Calculations on a (11-20) slab of rubidium magnesium chromium bromide RbMgCrBr6 in No. 149 (film 6.6 angstroms in thickness) with r²SCAN+rVV10 (remark: doubtful: it includes the strain energy of another functional's geometry) yield a surface energy of 0.26 J m-2.

With r²SCAN+rVV10+SOC, we obtain for the (110) surface of InGaAsSb in P2221 (8.6 Å film) (remark: doubtful: it includes the strain energy of another functional's geometry) a surface energy of 0.59 J m-2.

With MACE-MPA-0 (machine-learned potential), we obtain for the B3PAsSb (010) surface in No. 8 (film 3.4 angstroms in thickness) a surface energy of 0.72 J m-2.

With HSE06, we obtain for a (100) slab of sodium lithium telluride NaLiTe in No. 129 (film 13.4 angstroms in thickness) a surface energy of 0.39 J m-2.

Calculations on a (110) slab of Ca-Pd-Ag compound Ca5Pd4Ag in No. 123 (film 7.4 angstroms in thickness) with LDA (remark: doubtful: it includes the strain energy of another functional's geometry) yield a surface energy of 0.93 J m-2.

With LDA, we obtain for a (101) slab of barium strontium iron oxide BaSr2Fe2O6 in No. 139 (film 11.3 angstroms in thickness) (remark: not the ground state; doubtful: it includes the strain energy of another functional's geometry) a surface energy of 1.11 J m-2.

With PBEsol, we obtain for a (101) slab of Zr-Sn compound Zr2Sn in No. 140 (film 6.6 angstroms in thickness) a surface energy of 1.67 J m-2.

Calculations on the (100) surface of CoPt2 in I4/mmm (5.4 Å film) with r²SCAN+rVV10 (remark: doubtful: it includes the strain energy of another functional's geometry) yield a surface energy of 2.39 J m-2.

With HSE12s, we obtain for the La3PSe2 (010) surface in No. 12 (film 12.7 angstroms in thickness) (remark: doubtful: it includes the strain energy of another functional's geometry) a surface energy of 1.24 J m-2.

With r2SCAN, we obtain for a (100) slab of scandium titanium nitride ScTiN in No. 62 (film 5.3 angstroms in thickness) (remark: doubtful: the cells may differ in a second way, such as a distortion that only some of them made, so their differences needn't come from the stated change) a surface energy of 1.72 J m-2.

Calculations on the (010) surface of La2PtGa in P21/m (8.6 Å film) with PET-MAD-S 1.6 (machine-learned potential) yield a surface energy of 0.97 J m-2.

Calculations on a (10-10) slab of Ca-Mg-Rh compound Ca2MgRh3 in No. 194 (film 14.2 angstroms in thickness) with vdW-DF3-opt1 (remark: doubtful: it includes the strain energy of another functional's geometry) yield a surface energy of 1.42 J m-2.